Computed values

[r2SCAN+rVV10] free-standing rock-salt (Fm-3m) MgO(100) slab with 8 cation layers, -2% equibiaxial strain, adsorbate-free (remark: not checked against measurements): bulk in-plane stress parallel to the 2.90 Å cell axis at the film's strain (negative if compressive) = -8.38 GPa, in-plane normal stress of the equally strained bulk transverse to the 2.90 Å lattice vector (positive in tension) = -8.38 GPa, bulk shear stress magnitude τ at the same strain (in-plane, along the 2.90 Å cell edge) = 0.00 GPa, longitudinal surface stress along the 2.90 Å edge of the surface cell (negative if compressive) = 3.36 N/m, surface stress τ transverse to the 2.90 Å unit-cell edge (τ > 0 tensile) = 3.37 N/m, absolute shear surface stress along the 2.90 Å lattice vector = 0.00 N/m